DFT results

- MgAg2AsS4 in I-4, neutral Mg vacancy defect (Vac_Mg), supercell size: 32 atoms, reference: pure elements: GGA-PBEsol ΔEf 2.51 eV
- Zr3Ni4Si4 in Immm, neutral Zr vacancy defect (Vac_Zr) (12-fold site), supercell size: 33 atoms, reference: pure elements: GGA-PBEsol ΔEf 4.49 eV
- CrTi2ZrN4 in P4/mmm, neutral N vacancy (next to 4 Ti and 2 Zr), 32-atom cell, from the pure elements: MACE-MPA-0 (machine-learned potential) ΔEf 2.67 eV
- Na4TcO5 in I4, neutral Na vacancy defect (Vac_Na), supercell size: 30 atoms, reference: pure elements: AM05 (remark: doubtful: it includes the strain energy of another functional's geometry) ΔEf 1.39 eV
- Ba2Ga3Al4Ge in P-4m2, neutral Ga self-interstitial (Ga_i), supercell size: 40 atoms, reference: pure elements: r²SCAN ΔEf 2.31 eV
- Hf2Sn2S5Se3 in P3m1, neutral S vacancy defect (Vac_S) (site 5 of 5), supercell size: 48 atoms, reference: pure elements: GGA-PBEsol (remark: doubtful: it includes the strain energy of another functional's geometry) ΔEf 4.28 eV
- TaNb2WC3 in R3m, neutral W antisite on the Ta site (W_Ta), supercell size: 28 atoms, reference: pure elements: PET-OMAD-S (machine-learned potential) ΔEf 0.74 eV
- W2TiMoTe8 in P1, neutral Te antisite on the W site (Te_W), supercell size: 24 atoms, reference: pure elements: rVV10 ΔEf 2.06 eV
- Zr3C2 in R-3m, neutral C vacancy defect (Vac_C), 35-site supercell, μ_C at the C-rich limit: PET-OMAD-S (machine-learned potential) ΔEf 2.20 eV
- Ag5BiTe6 in C2/m, neutral Te self-interstitial (Te_i), supercell size: 36 atoms, reference: pure elements: AM05 (remark: doubtful: it includes the strain energy of another functional's geometry) ΔEf 0.12 eV
- Ti2Ru3Ga in P-3m1, neutral Ru vacancy (next to 3 Ga and 5 Ti), 36-atom cell, from the pure elements: HSE06 (remark: doubtful: it includes the strain energy of another functional's geometry) ΔEf 2.96 eV
- CoBiAsO5 in P-1, neutral Li in an interstitial position (Li_i), supercell size: 32 atoms, reference: pure elements: mBEEF (remark: doubtful: it includes the strain energy of another functional's geometry) ΔEf -0.79 eV